At the r2SCAN meta-GGA level, an In atom (bonded to 5 O; to 6 O without the defect; 2.42 Å from the defect) at an O vacancy (charge +2; the missing O was bonded to 2 In, 1 Ga and 1 Zn; nearest metals Zn at 2.0 Å, In at 2.4 Å, Ga at 2.6 Å, In at 2.8 Å and Zn at 3.2 Å) in amorphous InGaZnO4 quenched at 3 K/ps (remark: not checked against measurements; a learned potential made the glass; without the cell's charged background, about 0.2 eV higher per unit of positive charge; with the core hole its sign may differ) shows an initial-state In 1s binding-energy shift (relative to its element's mean in the defect-free film) of 0.06 eV and an initial-state In 1s binding-energy shift (relative to the same atom without the defect) of 0.30 eV.